DFT results

C$_{12}$H$_{22}$CaO$_{14}$ (#5) was studied in r2SCAN+rVV10 (remark: without LO-TO splitting), where its highest optical phonon frequency at Γ equals 3482 1/cm.
Within DFT-r2SCAN, SrCu$_{4}$Sn$_{2}$ (#140) (remark: without LO-TO splitting) is found to have a highest optical phonon frequency at Γ of 216 1/cm.
Ag$_{6}$TeF$_{12}$ (#148) was studied in DFT-r2SCAN (remark: has imaginary modes; without LO-TO splitting), where its highest optical phonon frequency at Γ equals 421 1/cm.
LiHC$_{2}$O$_{2}$ (#2) was studied in DFT-r2SCAN (remark: without LO-TO splitting), where its highest optical phonon frequency at Γ equals 3177 1/cm.
InSiTe$_{3}$ (#162) was studied in r2SCAN+rVV10 (remark: without LO-TO splitting), where its highest optical phonon frequency at Γ equals 488 1/cm.
CuGaI4 (I-4) was studied in r2SCAN+rVV10 (remark: without LO-TO splitting), where its highest optical phonon frequency at Γ equals 213 1/cm.
Within r2SCAN+U, WO$_{2}$F (#15) (remark: without LO-TO splitting) is found to have a highest optical phonon frequency at Γ of 934 1/cm.
ilmenite-type ZnSiO$_{3}$ was studied in DFT-r2SCAN (remark: without LO-TO splitting), where its highest optical phonon frequency at Γ equals 794 1/cm.
In the lab, MoO3 (Pnma) shows a highest zone-centre phonon of 996 cm⁻¹ (298 K, b_u Mo-O stretch, infrared). MoO$_{3}$ (#191) was studied in DFT-r2SCAN (remark: has imaginary modes; without LO-TO splitting), where its highest optical phonon frequency at Γ equals 922 1/cm.
Within DFT-r2SCAN, δ-Mg(BH$_{4}$)$_{2}$ (remark: has imaginary modes; without LO-TO splitting) is found to have a highest optical phonon frequency at Γ of 2551 1/cm.
Within DFT-r2SCAN, Mn3TiSe6 (R3) (remark: without LO-TO splitting) is found to have a highest optical phonon frequency at Γ of 232 1/cm.
Within DFT-r2SCAN, Ag$_{2}$PSe$_{4}$ (#63) (remark: without LO-TO splitting) is found to have a highest optical phonon frequency at Γ of 455 1/cm.
CaYAgS$_{3}$ (#12) was studied in DFT-r2SCAN (remark: has imaginary modes; without LO-TO splitting), where its highest optical phonon frequency at Γ equals 323 1/cm.
Within r2SCAN+rVV10, ordered HgSe$_{0.25}$S$_{0.75}$ (#31) (remark: without LO-TO splitting) is found to have a highest optical phonon frequency at Γ of 280 1/cm.
köttigite (Zn$_{3}$(AsO$_{4}$)$_{2}$·8H$_{2}$O) was studied in r2SCAN+rVV10 (remark: without LO-TO splitting), where its highest optical phonon frequency at Γ equals 3492 1/cm.
EuHgSn (P63mc) was studied in DFT-r2SCAN (remark: without LO-TO splitting), where its highest optical phonon frequency at Γ equals 133 1/cm.